Calculated properties

r2SCAN+rVV10 predicts that monoclinic KGaTi2O6 (C2/c, no. 15) has a density ρ of 3.88 g/cm3 and a cohesion energy of 5.97 eV/atom. DFT-r2SCAN gives orthorhombic Sc2OsSi2 (Pbam, no. 55) (spin-unpolarized) a density ρ of 6.75 g/cm3, a cohesion energy of 5.97 eV/atom and an electronic density of states at the Fermi level N(EF) of 0.394 per eV per atom. r2SCAN+rVV10 gives rhombohedral K3Y2Sc4Ni4Bi5Se2 (R3m, no. 160) (remark: with spin-orbit coupling) an energy relative to the most stable decomposition products of 72 meV/atom. DFT-r2SCAN gives rhombohedral CsK3LaBi3S8 (R-3m, no. 166) a net magnetization of 0.00 μ_B/atom. DFT-r2SCAN predicts that TaNb2N3 (P-6) has an E_form of -1.35 eV/atom. DFT-HSE06 gives triclinic YMg5Zn14O(OH)20F19 (P1, no. 1) a theoretical bandgap energy of 5.02 eV. r2SCAN+rVV10 predicts that tetragonal In2GeTe (P-4m2, no. 115) has an E_form of -0.20 eV/atom. r2SCAN+U gives fresnoite-type Rb2V3O8 a volume per atom of 17.1 Å3/atom.